| Compound | Symmetry | System | Theory | Density of states within about 0.4 eV of the Fermi level [states/eV per atom] |
|---|---|---|---|---|
| TiTaRe2 | Fm-3m, cubic | neutral Ti vacancy defect (Vac(Ti)), simulation box of 32 atoms | rVV10 | 0.707 |
| Ta3CN2 | Cm, monoclinic | N-site P (P(N)) (site 1 of 2), 1-in-12 replacement | DFT (PBEsol) | 0.419 |
| WS3 (tungsten(VI) sulfide) | Imma, orthorhombic | neutral S vacancy defect (Vac(S)) (3-fold site), simulation box of 32 atoms | DFT (PBEsol) | 0.513 |
| Ge4S5Se3 | Cm, monoclinic | - | PBE+D3 | 0.211 |
| Pb3Si2C | I-4m2, tetragonal | neutral Pb vacancy defect (Vac(Pb)) (next to 4 Si), simulation box of 30 atoms | r2SCAN+SOC | 0.244 |
| NaCl-type lutetium monosulfide | - | - | DFT (PBEsol) | 0.398 |
| W2CrReO12 | I4/mmm, tetragonal | - | DFT (r2SCAN) | 0.219 |
| rock-salt LaTe | Fm-3m | I substituting for Te, 1 in 16 | rSCAN | 0.693 |